First-principles data

Q: What does r²SCAN give for the (0001) surface of Hf5Ge3 (P63/mcm) (ending in half a plane of Hf over Hf3Ge3)?
A: The scalar surface stress ½ Tr f (positive if tensile) is 2.2 N/m.

Q: What does r²SCAN give for the (103) surface of Ge2RhY (Immm) (top layer YGe2, then 2 Ge)?
A: The scalar surface stress ½ Tr f (positive if tensile) is 1.7 N/m.

Task: estimate the r²SCAN result for the (112) surface of Pt5InSi (P4/mmm) (ending in 2 Pt over PtInSi).
Answer: scalar surface stress ½ Tr f (positive if tensile) 3.0 N/m

Task: estimate the r²SCAN result for the (100) surface of PRuS (P21/c) (top layer S, then Ru).
Answer: scalar surface stress ½ Tr f (positive if tensile) 0.2 N/m

Task: estimate the r²SCAN result for the (100) surface of Ca2Bi2O5 (P-1) (ending in Bi over O).
Answer: scalar surface stress ½ Tr f (positive if tensile) 0.5 N/m

Task: estimate the r²SCAN result for the (103) surface of Pd2Ta3 (I4/mmm) (top layer half a layer of Ta, then Ta and Pd).
Answer: scalar surface stress ½ Tr f (positive if tensile) 2.2 N/m

Q: What does r²SCAN give for the (101) surface of Fe2Rh4ZnGa (P4/mmm) (ending in half a plane of ZnGa over 2 Rh)?
A: The scalar surface stress ½ Tr f (positive if tensile) is 2.0 N/m.

Task: estimate the r²SCAN result for the (210) surface of Ru2P (Pnma) (ending in RuP over Ru).
Answer: scalar surface stress ½ Tr f (positive if tensile) 3.9 N/m

Q: What does r²SCAN give for the (201) surface of Sc3Se4 (Cmmm) (top layer Sc3Se4, then Sc3Se4)?
A: The scalar surface stress ½ Tr f (positive if tensile) is 1.2 N/m.

Task: estimate the r²SCAN result for the (10-11) surface of Zr10Al6O (P-31m) (ending in half a plane of Zr2O over Al).
Answer: scalar surface stress ½ Tr f (positive if tensile) 1.1 N/m

Q: What does r²SCAN give for the (100) surface of Ge3Yb2Zn3 (C2/m) (top layer YbZn, then Zn)?
A: The scalar surface stress ½ Tr f (positive if tensile) is 1.0 N/m.

Task: estimate the r²SCAN result for the (100) surface of La5Rh2 (C2/c) (top layer La, then Rh).
Answer: scalar surface stress ½ Tr f (positive if tensile) 0.6 N/m

Task: estimate the r²SCAN result for the (11-20) surface of AgBS2 (R3c) (top layer Ag, then AgS).
Answer: scalar surface stress ½ Tr f (positive if tensile) -0.1 N/m

Q: What does r²SCAN give for the (001) surface of Fe4Ge2Y (P42/mnm) (top layer Fe4Ge2Y, then Fe4Ge2Y)?
A: The scalar surface stress ½ Tr f (positive if tensile) is 0.4 N/m.

Q: What does r²SCAN give for the (310) surface of FeNi2 (C2/m) (top layer FeNi2, then FeNi2)?
A: The scalar surface stress ½ Tr f (positive if tensile) is 2.3 N/m.

Q: What does r²SCAN give for the (011) surface of Ge5N2Sr6 (Pmmn) (top layer Sr, then Ge)?
A: The scalar surface stress ½ Tr f (positive if tensile) is 0.2 N/m.

Task: estimate the r²SCAN result for the (110) surface of HfRuIrGa (F-43m) (ending in HfRuIrGa over HfRuIrGa).
Answer: scalar surface stress ½ Tr f (positive if tensile) 4.3 N/m

Task: estimate the r²SCAN result for the (001) surface of B2CoW2 (Immm) (top layer half a layer of CoB2, then W).
Answer: scalar surface stress ½ Tr f (positive if tensile) 3.8 N/m

Task: estimate the r²SCAN result for the (100) surface of AuAl (P21/m) (ending in Al over Au).
Answer: scalar surface stress ½ Tr f (positive if tensile) -0.9 N/m

Task: estimate the r²SCAN+rVV10 result for the (110) surface of Ag2GeTe3 (Cmc21) (top layer GeTe2, then Ag).
Answer: scalar surface stress ½ Tr f (positive if tensile) 0.3 N/m

Task: estimate the r²SCAN result for the (001) surface of Ge6La5 (Cmmm) (top layer half a layer of La2Ge4, then La3Ge2).
Answer: scalar surface stress ½ Tr f (positive if tensile) 0.9 N/m

Task: estimate the r²SCAN result for the (101) surface of RhSiZr (Pnma) (top layer ZrSi, then Zr).
Answer: scalar surface stress ½ Tr f (positive if tensile) 1.2 N/m

Q: What does r²SCAN give for the (100) surface of β-Tl (top layer Tl, then Tl)?
A: The scalar surface stress ½ Tr f (positive if tensile) is 0.2 N/m.

Task: estimate the r²SCAN result for the (100) surface of monoclinic Cr3Se4 (top layer Cr, then Se).
Answer: scalar surface stress ½ Tr f (positive if tensile) 0.2 N/m

Q: What does r²SCAN+rVV10 give for the (001) surface of As4Ba3Cu2 (C2/m) (top layer As, then Ba)?
A: The scalar surface stress ½ Tr f (positive if tensile) is 0.8 N/m.

Q: What does r²SCAN+rVV10 give for the (11-20) surface of CdGa4Sb4Se (R3m) (top layer CdGa4Sb4Se, then CdGa4Sb4Se)?
A: The scalar surface stress ½ Tr f (positive if tensile) is 0.4 N/m.

Task: estimate the r²SCAN result for the (110) surface of O2RbSb (C2/c) (top layer Rb, then O).
Answer: scalar surface stress ½ Tr f (positive if tensile) 0.2 N/m

Task: estimate the r²SCAN result for the (001) surface of PuPt (Cmcm) (ending in PuPt over PuPt).
Answer: scalar surface stress ½ Tr f (positive if tensile) 0.8 N/m

Task: estimate the r²SCAN result for the (100) surface of BaIrP (P213) (top layer Ir, then Ba).
Answer: scalar surface stress ½ Tr f (positive if tensile) 0.5 N/m

Task: estimate the r²SCAN result for the (110) surface of ScPd2Pb (Fm-3m) (ending in ScPd2Pb over ScPd2Pb).
Answer: scalar surface stress ½ Tr f (positive if tensile) 2.2 N/m

Q: What does r²SCAN give for the (10-10) surface of Ir3Si2 (P-3m1) (top layer half a layer of Ir, then IrSi)?
A: The scalar surface stress ½ Tr f (positive if tensile) is 2.1 N/m.

Task: estimate the r²SCAN result for the (001) surface of Cu2GeMgSe4 (I-42m) (top layer half a layer of Cu, then 2 Se).
Answer: scalar surface stress ½ Tr f (positive if tensile) 0.1 N/m